compound; system; functional; remark; Zr(film)–Mo(electrode) contacts per unit interface area [per nm²]; shortest contact distance between film Zr and electrode Mo atoms [Å]; average contact length d_avg from zirconium in the film to molybdenum in the electrode [Å]
ferroelectric o-phase (Pca21) Hf0.5Zr0.5O2 (001) layer between two grounded Mo (110) contacts; 8 cation planes thick, ordered alloy, bcc Mo strained to fit the film, single domain, polarization counted from cubic fluorite, with Ge in place of all the outermost cations at its top interface, polarized away from the top interface, at the interface that the polarization points toward; r2SCAN+rVV10; "not checked against measurements; an interface reacted; the film became distorted at an interface; the film reconstructed here"; 13.9; 2.83; 3.22
a shorted capacitor of polar (Pca21) ZrO2 (001) between Mo(110) electrodes; 8 cation planes thick, bcc Mo strained to fit the film, abrupt single-domain model, polarization counted from cubic fluorite, with 1 O removed for each outermost cation at its top interface, polarized away from the top interface, at the interface that the polarization points away from; r2SCAN+rVV10; not checked against measurements; 30.0; 2.75; 3.34